At the DFT (PBEsol) level, Sr2TiSnO6 (Fm-3m, cubic) (remark: doubtful: it includes the strain energy of another functional's geometry) shows an alloy formation enthalpy from the Pm-3m parent compounds SrTiO3 and SrSnO3 of -2.596 meV per atom.